First-principles data

Within rigid-ion Morse (force field), Mg3ZnO4 [Cmmm] (-3% biaxial strain in the (001) plane) is found to have a lowest Γ-point phonon frequency excluding acoustic modes (imaginary reported as negative) of 178.2 cm-1.